crystal  case  method  remark  result
a free-standing (100) film of 6 cation layers cut from antipolar orthorhombic (Pbca) HfO2  indexed on a 10.0 × 5.2 × 5.0 Å cell, at -1.5% biaxial strain, bare  r2SCAN+rVV10  not checked against measurements  layer-averaged cation Bader charge (cation layer 1, numbered from the side with the higher vacuum level) 2.59 e; layer-averaged cation Bader charge (cation layer 2, numbered from the side with the higher vacuum level) 2.64 e; layer-averaged cation Bader charge (cation layer 3, numbered from the side with the higher vacuum level) 2.66 e; layer-averaged cation Bader charge (cation layer 4, numbered from the side with the higher vacuum level) 2.66 e; layer-averaged cation Bader charge (cation layer 5, numbered from the side with the higher vacuum level) 2.65 e; layer-averaged cation Bader charge (cation layer 6, numbered from the side with the higher vacuum level) 2.57 e
free-standing Hf₀.₅Zr₀.₅O₂ slab (parent phase: monoclinic P21/c, orientation: (100), cation layers: 6)  Hf and Zr in alternate planes, with 2 HCl taken up on each face per 27 Å² cell  r2SCAN+rVV10  not checked against measurements  layer-averaged cation Bader charge (cation layer 1 from the surface, mean of top and bottom) 2.62 e; layer-averaged cation Bader charge (cation layer 2 from the surface, mean of top and bottom) 2.67 e; layer-averaged cation Bader charge (cation layer 3 from the surface, mean of top and bottom) 2.66 e
a free-standing (001) film of 6 cation layers cut from polar orthorhombic (Pca21) ZrO2  polar axis c, with 1 × (O replaced by 2 F) on each face per 27 Å² cell, faces named by its polarization as cut  r2SCAN+rVV10  not checked against measurements; the film left that phase as it relaxed, and what it became depends on the search  average Bader charge on the cations of cation plane 1, counting from the surface with positive polarization charge 2.69 e; average Bader charge on the cations of cation plane 2, counting from the surface with positive polarization charge 2.67 e; average Bader charge on the cations of cation plane 3, counting from the surface with positive polarization charge 2.67 e; average Bader charge on the cations of cation plane 4, counting from the surface with positive polarization charge 2.67 e; average Bader charge on the cations of cation plane 5, counting from the surface with positive polarization charge 2.67 e; average Bader charge on the cations of cation plane 6, counting from the surface with positive polarization charge 2.69 e